At the r2SCAN+rVV10 level, K2Se4SnU (space group No. 10) shows a mean Bader atomic volume of potassium of 21.7 Å³, a mean Bader atomic volume of uranium of 21.5 Å³, a mean Bader atomic volume of tin of 24.1 Å³ and a mean Bader atomic volume of selenium of 37.6 Å³.

According to DFT-r2SCAN, Hf5ZrN6 (space group C2/m) has a mean Bader atomic volume of hafnium of 11.1 Å³, a mean Bader atomic volume of zirconium of 11.8 Å³ and a mean Bader atomic volume of nitrogen of 12.2 Å³.

At the DFT-r2SCAN level, B6Bi4O15 (space group No. 15) shows a mean Bader atomic volume of bismuth of 17.0 Å³, a mean Bader atomic volume of boron of 1.2 Å³ and a mean Bader atomic volume of oxygen of 12.2 Å³.

At the DFT-r2SCAN level, Au2Mg13 (space group No. 2) shows a mean Bader atomic volume of magnesium of 16.2 Å³ and a mean Bader atomic volume of gold of 58.0 Å³.

According to DFT-r2SCAN, Ag2CuS4Sb (space group No. 121) has a mean Bader atomic volume of silver of 21.9 Å³, a mean Bader atomic volume of copper of 14.1 Å³, a mean Bader atomic volume of antimony of 20.1 Å³ and a mean Bader atomic volume of sulfur of 25.3 Å³.

At the DFT-r2SCAN level, AgEuF6Rb2 (space group No. 2) shows a mean Bader atomic volume of rubidium of 26.5 Å³, a mean Bader atomic volume of silver of 19.1 Å³, a mean Bader atomic volume of europium of 15.2 Å³ and a mean Bader atomic volume of fluorine of 16.8 Å³.

According to DFT-r2SCAN, Ge2Ir7La3 (space group No. 166) has a mean Bader atomic volume of lanthanum of 19.3 Å³, a mean Bader atomic volume of iridium of 19.6 Å³ and a mean Bader atomic volume of germanium of 12.7 Å³.

At the DFT-r2SCAN level, La6Ru2Ag (space group C2/m) shows a mean Bader atomic volume of lanthanum of 27.0 Å³, a mean Bader atomic volume of ruthenium of 26.4 Å³ and a mean Bader atomic volume of silver of 39.0 Å³.

According to r2SCAN+rVV10, TaTe2 (space group No. 62) has a mean Bader atomic volume of tantalum of 15.8 Å³ and a mean Bader atomic volume of tellurium of 32.2 Å³.

At the r2SCAN+U level, KCu2InF8 (space group I422) shows a mean Bader atomic volume of potassium of 16.8 Å³, a mean Bader atomic volume of copper of 10.7 Å³, a mean Bader atomic volume of indium of 10.6 Å³ and a mean Bader atomic volume of fluorine of 13.2 Å³.

At the r2SCAN+rVV10 level, Te5Tm2 (space group No. 63) shows a mean Bader atomic volume of thulium of 16.4 Å³ and a mean Bader atomic volume of tellurium of 33.6 Å³.

According to DFT-r2SCAN, ErNaP2S6 (space group No. 2) has a mean Bader atomic volume of sodium of 10.2 Å³, a mean Bader atomic volume of erbium of 15.1 Å³, a mean Bader atomic volume of phosphorus of 10.6 Å³ and a mean Bader atomic volume of sulfur of 29.6 Å³.